Simulation summary

[PBEsol] zinc blende GaN with Yb on 16.7% of the cation sites, stress-free, one quasi-random Ga40Yb8N48 cell (remark: not checked against measurements): lattice constant a = 4.602 Å
[r2SCAN+rVV10] Y-substituted wurtzite AlN (33.3% cation-site substitution), (0001) film, +3% epitaxial strain, one Al32Y16N48 SQS supercell (remark: not checked against measurements): lattice constant a = 3.446 Å, lattice constant c = 5.005 Å
[r2SCAN+rVV10] polar o-phase Hf0.5Zr0.5O2 (Pca2_1) doped with Y on 6.25% of cation sites, with 1.56% of the O sites vacant for charge compensation and a further 1.56% vacant uncompensated, zero external stress, random alloy modelled by one Hf15Zr15Y2O62 SQS (remark: not checked against measurements): lattice constant a = 5.264 Å, lattice constant b = 5.056 Å, lattice constant c = 5.083 Å
[r2SCAN+rVV10] Hf-substituted anatase TiO2 (6 Hf on Ti sites per 8 formula units), space group C2/m, single quasi-random configuration, relaxed stress-free cell, referred to ideal anatase axes with a ≤ b (remark: not checked against measurements): lattice constant a = 3.932 Å, lattice constant b = 3.934 Å, lattice constant c = 10.282 Å, volume per formula unit = 39.76 Å³, largest deviation of a cell angle from 90° = 0.2 degrees